Calculated properties

formula; case; method; remark; result
wet-etch step in which aqueous OH⁻ breaks the Si-O bond of the SiO₂ cluster model SiF₃-OSi(OH)₃; 4 further explicit waters, etchant at 1 mol/L, associative path; ωB97M-V/SMD//B3LYP-D4; "this method missed its lab check; the change with temperature is unreliable"; "Gibbs energy barrier at 80 °C (largest rise from the reactants or any minimum reached first) 68.0 kJ/mol; log10 of the Eyring rate per bond in s⁻¹ (80 °C, 1 mol/L of etchant) 2.8"
aqueous-phase hydrolysis of the Si-O linkage by water in the Si(OH)₂F-OSi(OH)₃ cluster representing SiO₂; 6 further explicit waters, in pure water, associative path; ωB97M-V/SMD//B3LYP-D4; "this method missed its lab check; the change with temperature is unreliable"; "Gibbs energy barrier at 80 °C (largest rise from the reactants or any minimum reached first) 54.5 kJ/mol; log10 of the Eyring rate per bond in s⁻¹ (80 °C, in pure water) 4.8; Gibbs energy barrier at 160 °C (largest rise from the reactants or any minimum reached first) 73.6 kJ/mol; log10 of the Eyring rate per bond in s⁻¹ (160 °C, in pure water) 4.1"
aqueous Sc-N scission with the HF/H₃O⁺ pair as the etchant (Sc(OH)F(H₂O)-NHSc(OH)₂(H₂O) cluster for ScN); 3 further explicit waters, etchant at 1 mol/L, its parts already together, a path on which the metal first binds the new group; ωB97M-V/SMD//B3LYP-D4; "this method missed its lab check; the change with temperature is unreliable; the metal has fewer neighbors than in many solids, so may react far more easily than its film; the metal may hold too few waters; ωB97M-V's barriers on metals are below measured ones; forms with a further bridge, which can be much lower, were left out"; "Gibbs energy barrier at 80 °C (largest rise from the reactants or any minimum reached first) 60.3 kJ/mol; log10 of the Eyring rate per bond in s⁻¹ (80 °C, 1 mol/L of preassociated etchant) 4.0"
aqueous cleavage of the Si-H bond of Si-H at a corner of a ten-atom cage cut from silicon and capped with H, as on a (111) face (a cluster model of silicon) by HF2⁻ with NH4⁺; 3 further explicit waters, etchant at 1 mol/L, its parts already together, direct path with no adduct; ωB97M-V/SMD//B3LYP-D4; "this method missed its lab check; the change with temperature is unreliable"; "Gibbs energy barrier at 80 °C (largest rise from the reactants or any minimum reached first) 134.6 kJ/mol; log10 of the Eyring rate per bond in s⁻¹ (80 °C, 1 mol/L of preassociated etchant) -7.0"
aqueous oxidation of the Si-B bond of SiH2(OH)-BH3⁻ (a cluster model of boron-doped silicon) by ClO⁻; 3 further explicit waters, etchant at 1 mol/L, one-step oxidation; ωB97M-V/SMD//B3LYP-D4; "this method missed its lab check; the change with temperature is unreliable; continuum solvation is poor at so high a charge; only the oxidant's O transfer was searched, and its Cl transfer may be much faster"; "Gibbs energy barrier at 80 °C (largest rise from the reactants or any minimum reached first) 91.8 kJ/mol; log10 of the Eyring rate per bond in s⁻¹ (80 °C, 1 mol/L of etchant) -0.7"
H₃PO₄ attack on a GeH(SiH₃)₂-OH cluster representing SiGe with Ge–O bond rupture in aqueous medium; 3 further explicit waters, etchant at 1 mol/L, associative path; ωB97M-V/SMD//B3LYP-D4; "this method missed its lab check; the change with temperature is unreliable"; "Gibbs energy barrier at 80 °C (largest rise from the reactants or any minimum reached first) 51.4 kJ/mol; log10 of the Eyring rate per bond in s⁻¹ (80 °C, 1 mol/L of etchant) 5.3; Gibbs energy barrier at 160 °C (largest rise from the reactants or any minimum reached first) 66.7 kJ/mol; log10 of the Eyring rate per bond in s⁻¹ (160 °C, 1 mol/L of etchant) 4.9"
aqueous cleavage of the B-O bond of B(OH)2-OPO(OH)2 (a cluster model of borophosphosilicate glass) by H3PO4; 3 further explicit waters, etchant at 1 mol/L, associative path; ωB97M-V/SMD//B3LYP-D4; "this method missed its lab check; the change with temperature is unreliable; a lower path may exist"; "Gibbs energy barrier at 80 °C (largest rise from the reactants or any minimum reached first) 29.0 kJ/mol; log10 of the Eyring rate per bond in s⁻¹ (80 °C, 1 mol/L of etchant) 8.6; Gibbs energy barrier at 160 °C (largest rise from the reactants or any minimum reached first) 46.4 kJ/mol; log10 of the Eyring rate per bond in s⁻¹ (160 °C, 1 mol/L of etchant) 7.4"
aqueous-phase Ge–N bond scission by F⁻ in the model cluster GeF₃-NH₂ for the oxidised surface of germanium nitride; 3 further explicit waters, etchant at 1 mol/L, associative path; ωB97M-V/SMD//B3LYP-D4; "this method missed its lab check; the change with temperature is unreliable"; "Gibbs energy barrier at 80 °C (largest rise from the reactants or any minimum reached first) 71.9 kJ/mol; log10 of the Eyring rate per bond in s⁻¹ (80 °C, 1 mol/L of etchant) 2.2"